First-principles data

[DD-RSH-CAM with spin-orbit coupling] BaAg2SnS4 in I222: theoretical difference between the lowest direct and fundamental band gaps (E_dir − E_g) in DD-RSH-CAM = 0.64 eV
[DD-RSH-CAM with spin-orbit coupling] CdAlSbTe in Pmn2_1, #31: theoretical difference between the lowest direct and fundamental band gaps (E_dir − E_g) in DD-RSH-CAM = 0.00 eV
[DD-RSH-CAM with spin-orbit coupling] TlYS2 in R-3m, #166: theoretical difference between the lowest direct and fundamental band gaps (E_dir − E_g) in DD-RSH-CAM = 1.19 eV
[DD-RSH-CAM with spin-orbit coupling] ordered CuGaTe1.5S0.5 in C2, #5: theoretical difference between the lowest direct and fundamental band gaps (E_dir − E_g) in DD-RSH-CAM = 0.00 eV
[DD-RSH-CAM with spin-orbit coupling] zinc carbodiimide (ZnCN2) in I-4m2, #119: theoretical difference between the lowest direct and fundamental band gaps (E_dir − E_g) in DD-RSH-CAM = 0.64 eV
[DD-RSH-CAM with spin-orbit coupling] GeSiS3 in P2_1/c, #14: theoretical difference between the lowest direct and fundamental band gaps (E_dir − E_g) in DD-RSH-CAM = 0.00 eV
[DD-RSH-CAM with spin-orbit coupling] Ag2ZnSiO4 in Pc: theoretical difference between the lowest direct and fundamental band gaps (E_dir − E_g) in DD-RSH-CAM = 0.07 eV
[DD-RSH-CAM with spin-orbit coupling] Ba2LaNbO6 in C2/m, #12: theoretical difference between the lowest direct and fundamental band gaps (E_dir − E_g) in DD-RSH-CAM = 0.08 eV
[DD-RSH-CAM with spin-orbit coupling] SnGeS3 in P2_1/c, #14: theoretical difference between the lowest direct and fundamental band gaps (E_dir − E_g) in DD-RSH-CAM = 0.13 eV
[DD-RSH-CAM with spin-orbit coupling] AsI7 in P-42_1m, #113: theoretical difference between the lowest direct and fundamental band gaps (E_dir − E_g) in DD-RSH-CAM = 0.00 eV
[DD-RSH-CAM with spin-orbit coupling] Lu2(CN2)3 in R-3c: theoretical difference between the lowest direct and fundamental band gaps (E_dir − E_g) in DD-RSH-CAM = 0.13 eV
[DD-RSH-CAM with spin-orbit coupling] CsRbSe5 in P2_12_12_1, #19: theoretical difference between the lowest direct and fundamental band gaps (E_dir − E_g) in DD-RSH-CAM = 0.01 eV